Simulation summary

AsBiGaIn in R3m was studied in PET-OMat-S (machine-learned potential), where its bulk modulus K equals 41 GPa.